* InGa3Al2N6 [P-4m2]: DFT (PBEsol) (remark: without LO-TO splitting) highest Γ-point phonon frequency 767 cm^-1
* Sc2AlGa [P4/mmm]: DFT (PBEsol) (remark: without LO-TO splitting) highest Γ-point phonon frequency 334 cm^-1
* Lu3HfPd4 [#8], under uniaxial strain of +1.6% in the [001] direction: DFT (r2SCAN) (remark: without LO-TO splitting) highest Γ-point phonon frequency 161 cm^-1
* K4AgCl5 [#166]: PBEsol+D3 (remark: without LO-TO splitting) highest Γ-point phonon frequency 215 cm^-1
* La2Zr2O7 [#12]: DFT (r2SCAN) (remark: without LO-TO splitting) highest Γ-point phonon frequency 776 cm^-1
* AlB3P2As2 [P3m1], -1% biaxial strain in the (0001) plane: DFT (PBEsol) (remark: without LO-TO splitting) highest Γ-point phonon frequency 730 cm^-1
* HfSe [#187]: DFT (PBEsol) (remark: without LO-TO splitting) highest Γ-point phonon frequency 219 cm^-1
* AlIn3Sn2S2 [#5]: MACE-MPA-0 (machine-learned potential) (remark: without LO-TO splitting) highest Γ-point phonon frequency 288 cm^-1
* MgZn4O5 [I4/mmm]: DFT (PBEsol) (remark: without LO-TO splitting) highest Γ-point phonon frequency 550 cm^-1
* Cu2HgSiS4 [#121]: DFT (r2SCAN) (remark: without LO-TO splitting) highest Γ-point phonon frequency 504 cm^-1
* ScCu2GaO4 [P-3m1], +1.5% biaxial strain in the (0001) plane: DFT (PBEsol) (remark: without LO-TO splitting) highest Γ-point phonon frequency 740 cm^-1
* Sc3PdGa3Ge2 [P-62m]: DFT (PBEsol) (remark: without LO-TO splitting) highest Γ-point phonon frequency 259 cm^-1
* In2Al4P3Sb3 [#156], under biaxial strain of -1% in the (11-20) plane: DFT (PBEsol) (remark: without LO-TO splitting) highest Γ-point phonon frequency 438 cm^-1
* Ag2ZrCl6 [#148], under biaxial strain of -1% in the (0001) plane: rVV10 (remark: without LO-TO splitting) highest Γ-point phonon frequency 314 cm^-1
* Ti3Te2 [#139]: rVV10 (remark: without LO-TO splitting) highest Γ-point phonon frequency 277 cm^-1
* Y2ZrScP2 [Immm], +1.6% biaxial strain in the (001) plane, other dimensions held: PET-OMAD-S (machine-learned potential) (remark: without LO-TO splitting) highest Γ-point phonon frequency 262 cm^-1